First-principles data

r2SCAN meta-GGA predicts that Ag3AlF6 (Fm-3m) has a mean Bader basin volume (Ag) of 19.5 Å³, a mean Bader basin volume (Al) of 2.9 Å³ and a mean Bader basin volume (F) of 12.9 Å³.
r2SCAN+rVV10 predicts that C17H14BrFO2S (P-1, no. 2) has a formation energy of -0.14 eV/atom.
r2SCAN meta-GGA predicts that SnZn3Ba2Ge4 (P-4m2, no. 115) (remark: metallic, and in good metals electrons carry most of the heat) has a bulk over shear modulus of 2.06, a longitudinal sound speed of 3.81 km/s, a transverse sound speed of 2.07 km/s, a mean sound speed of 2.31 km/s, a Debye temperature of 241 K and a minimum lattice thermal conductivity of 0.54 W/(m K).
r2SCAN+U+rVV10 predicts that MnNaK2Cl6 (I4/m, no. 87) has an electron density of states mass of 5.2 m_e, an effective density of conduction states at 300 K of 3e+20 per cm³, a distance to the conduction bottom of the other spin of 2.49 eV, a hole mass of 3.0 m_e, a hole density of states mass of 1.8 m_e and an effective density of valence states at 300 K of 6.3e+19 per cm³.
r2SCAN+U shifted to the HSE06 gap gives PtNiBa2O6 (P-3m1, no. 164) a refractive index at 589 nm (across c) of 2.40 and a refractive index at 589 nm (along c) of 2.68.
r2SCAN meta-GGA gives Sc3ZrAg2 (P4/mmm) a reflectance (450 nm) of 46 %, a reflectance (550 nm) of 48 %, a reflectance (633 nm) of 57 % and a reflectance (650 nm) of 57 %.
r2SCAN shifted to the HSE06 gap predicts that Ga4CaBaO8 (Imm2, no. 44) has a refractive index at 589 nm (along a) of 1.78, a refractive index at 589 nm (along b) of 1.81 and a refractive index at 589 nm (along c) of 1.81.
r2SCAN+U+rVV10 gives InCrCl4 (C2/c) an energy above hull of 61 meV/atom and a density of 3.27 g/cm³.
r2SCAN meta-GGA predicts that AlPtTa6 (Pm-3, no. 200) has a field gradient Vzz (Ta) of -9.93 ×10²¹ V/m², a field gradient's asymmetry (Ta) of 0.82, a quadrupole coupling size (Ta) of 761 MHz, a highest NQR line (Ta) of 151 MHz, a field gradient Vzz (Pt) of 0.00 ×10²¹ V/m² and a field gradient Vzz (Al) of 0.00 ×10²¹ V/m².
r2SCAN meta-GGA gives Pt4Sr2Si3Sb (P-4m2, no. 115) a quadrupole coupling size (Sb) of 259 MHz and a highest NQR line (Sb) of 77.6 MHz.
r2SCAN+rVV10 gives K5Cl4F (I4/mmm, no. 139) an electron mass (in the ab plane) of 0.53 m_e and an electron mass (along c) of 0.89 m_e.
r2SCAN meta-GGA predicts that Cu2HgGeSe2S2 (Fmm2) has a r2SCAN gap without the coupling of 0.22 eV.
r2SCAN meta-GGA predicts that Al4Ag2Sr3 (C2/m, no. 12) has a reflectance (450 nm) of 52 %, a reflectance (550 nm) of 51 %, a reflectance (633 nm) of 57 % and a reflectance (650 nm) of 58 %.
r2SCAN meta-GGA predicts that MgZr3O (Cmcm) (remark: metallic, and in good metals electrons carry most of the heat) has a bulk over shear modulus of 1.61, a longitudinal sound speed of 5.95 km/s, a transverse sound speed of 3.47 km/s, a mean sound speed of 3.85 km/s, a Debye temperature of 433 K and a minimum lattice thermal conductivity of 1.0 W/(m K).
r2SCAN meta-GGA predicts that La3Pt2In3 (P-62m) has a width of hyperbolic range of 0.00 eV and a mean interband ε2 from 800 to 2500 nm of 43.
r2SCAN meta-GGA gives IrMgBi2O6 (P2_1/c, no. 14) a quadrupole coupling size (Mg) of 3.47 MHz and a highest NQR line (Mg) of 0.949 MHz.